Calculated properties

Gd4 Te7 [P-4m2] by r2SCAN meta-GGA => calculated band gap 0.0 eV